Computed values

With PET-OMat-S (machine-learned potential), we obtain for a neutral vacancy on the platinum sublattice (V_Pt) in tetragonal Y5Pt2Ag (I4/mcm, no. 140) (32-atom supercell, elemental reference states) a formation energy of 3.2 eV.
Calculations on a neutral vacancy on the bismuth sublattice (V_Bi) in rhombohedral CsNa2Bi (R-3m, no. 166) (32-atom supercell, elemental reference states) with r2SCAN+rVV10 (remark: doubtful: it includes the strain energy of another functional's geometry) yield a formation energy of 3.0 eV.
Calculations on a neutral zinc-on-magnesium antisite (Zn_Mg) in cubic ordered Mg0.75Zn0.25O (P-43m, no. 215) (32-atom supercell, elemental reference states) with SOGGA11 yield a formation energy of 2.4 eV.
Calculations on a neutral Pd vacancy (site 2 of 4) in Pd8AgZn2 (C2/m) (33-atom cell, from the pure elements) with r²SCAN yield a formation energy of 1.1 eV.
Calculations on a neutral vacancy on the gallium sublattice (V_Ga) (next to 3 P and 1 S) in monoclinic In2Ga3P3S3 (Pm, no. 6) (33-atom supercell, elemental reference states) with HSE (remark: doubtful: it includes the strain energy of another functional's geometry) yield a formation energy of 4.5 eV.
Calculations on a neutral phosphorus-on-bismuth antisite (P_Bi) in tetragonal Ga2PBi (I-42d, no. 122) (32-atom supercell, elemental reference states) with N12 (remark: doubtful: it includes the strain energy of another functional's geometry) yield a formation energy of -0.4 eV.
With r²SCAN, we obtain for a neutral hydrogen interstitial defect (H_i) in monoclinic CoPt4Ni3Si4 (Pm, no. 6) (24-atom supercell, elemental reference states) a formation energy of 1.0 eV.
With TM, we obtain for a neutral oxygen interstitial defect (O_i) in cubic Pt7Ni (Fm-3m, no. 225) (32-atom supercell, elemental reference states) (remark: doubtful: it includes the strain energy of another functional's geometry) a formation energy of 1.2 eV.
Calculations on a neutral magnesium-on-platinum antisite (Mg_Pt) in cubic MgPtTe (F-43m, no. 216) (24-atom supercell, elemental reference states) with LAK (remark: doubtful: it includes the strain energy of another functional's geometry) yield a formation energy of 3.2 eV.
Calculations on a neutral Pd-on-Al antisite in Zr2Pd2Cu2GaAl (P-4m2) (32-atom cell, from the pure elements) with GGA-PBEsol yield a formation energy of 0.6 eV.
With GGA-PBEsol, we obtain for a neutral Al-on-Ga antisite in BeGaAlTe4 (I-4) (35-atom cell, from the pure elements) a formation energy of -0.3 eV.
With optPBE-vdW, we obtain for a neutral vacancy on the zinc sublattice (V_Zn) (site 2 of 2) in rhombohedral ordered Ba0.5Sr0.5Zn (R3m, no. 160) (28-atom supercell, elemental reference states) (remark: doubtful: it includes the strain energy of another functional's geometry) a formation energy of 0.9 eV.